Zr₂InC (R3m, rhombohedral) was studied in r²SCAN+rVV10, where its formation energy equals -0.85 eV atom⁻¹.
Within r²SCAN+D3(BJ)-ATM, Sc₅Y₃N₈ (P4mm, tetragonal) is found to have a formation energy of -2.10 eV atom⁻¹.
ordered Sn₀.₅Ge₀.₂₅Si₀.₂₅ (R3m, rhombohedral) was studied in r²SCAN+rVV10, where its formation energy equals 0.13 eV atom⁻¹.
Within DFT-r2SCAN, ordered GeS₀.₂₅Te₀.₇₅ (R3̄m, rhombohedral) is found to have a formation energy of -0.01 eV atom⁻¹.
LiSnGaF₆ (P312, trigonal) was studied in DFT-r2SCAN, where its formation energy equals -2.79 eV atom⁻¹.
Within PET-OMat-S (machine-learned potential), B₂NP (R3m, rhombohedral) is found to have a formation energy of -0.37 eV atom⁻¹.
Ti₂MoNi (Fm3̄m, cubic) was studied in DFT-PBEsol, where its formation energy equals -0.29 eV atom⁻¹.
TaNbSi₂C₄ (P3m1, trigonal) was studied in MS-PBEl, where its formation energy equals 0.05 eV atom⁻¹.